[r²SCAN+rVV10] PtSeTe [P3m1]: interband ε_2 at 0.5 eV = 13, interband ε_2 at 0.75 eV = 25, interband ε_2 at 1 eV = 42, interband ε_2 at 1.25 eV = 41, interband ε_2 at 1.5 eV = 28, interband ε_2 at 2 eV = 27
[r2SCAN] Mg7Zr2 [P-31m]: interband ε_2 at 0.5 eV = 90, interband ε_2 at 0.75 eV = 58, interband ε_2 at 1 eV = 43, interband ε_2 at 1.25 eV = 43, interband ε_2 at 1.5 eV = 42, interband ε_2 at 2 eV = 27
[r2SCAN] Mg2Zr2Zn15 [R-3m]: interband ε_2 at 0.5 eV = 57, interband ε_2 at 0.75 eV = 45, interband ε_2 at 1 eV = 35, interband ε_2 at 1.25 eV = 33, interband ε_2 at 1.5 eV = 31, interband ε_2 at 2 eV = 28
[r2SCAN] Mg2Ni2Sn [Immm]: interband ε_2 at 3 eV = 17, interband ε_2 at 5 eV = 6.5
[r2SCAN] AlY6Zn5 [Cmmm]: interband ε_2 at 3 eV = 14, interband ε_2 at 5 eV = 4.7
[r2SCAN] Br3FPd [C2/m]: interband ε_2 at 0.5 eV = 3.6, interband ε_2 at 0.75 eV = 1.2, interband ε_2 at 1 eV = 2.2, interband ε_2 at 1.25 eV = 4.1, interband ε_2 at 1.5 eV = 7.0, interband ε_2 at 2 eV = 4.1
[r2SCAN] Cu6AgZn12 [R-3]: interband ε_2 at 3 eV = 10, interband ε_2 at 5 eV = 5.3
[r2SCAN] Ga3PdSc3 [C2/m]: interband ε_2 at 3 eV = 9.3, interband ε_2 at 5 eV = 10
[r2SCAN] CaNi5Si3 [Cmcm]: interband ε_2 at 3 eV = 9.2, interband ε_2 at 5 eV = 6.5
[r2SCAN] CaPd2Sb [R-3m]: interband ε_2 at 0.5 eV = 3.6, interband ε_2 at 0.75 eV = 2.8, interband ε_2 at 1 eV = 5.7, interband ε_2 at 1.25 eV = 25, interband ε_2 at 1.5 eV = 18, interband ε_2 at 2 eV = 8.0
[r2SCAN] SrPt2Ga2 [I4/mmm]: interband ε_2 at 3 eV = 9.2, interband ε_2 at 5 eV = 5.5
[r2SCAN] CoMg3Y4 [P4/mmm]: interband ε_2 at 3 eV = 9.9, interband ε_2 at 5 eV = 5.5
[r2SCAN] Y4MgAgZn2 [R-3m]: interband ε_2 at 3 eV = 11, interband ε_2 at 5 eV = 4.1
[r2SCAN] AlCu6Mg5 [Immm]: interband ε_2 at 3 eV = 5.6, interband ε_2 at 5 eV = 3.6
[r2SCAN] In5La2Mg [I4/mmm]: interband ε_2 at 3 eV = 7.0, interband ε_2 at 5 eV = 8.5
[r2SCAN] Ca4GaIr [C2/c]: interband ε_2 at 0.5 eV = 60, interband ε_2 at 0.75 eV = 50, interband ε_2 at 1 eV = 35, interband ε_2 at 1.25 eV = 26, interband ε_2 at 1.5 eV = 20, interband ε_2 at 2 eV = 12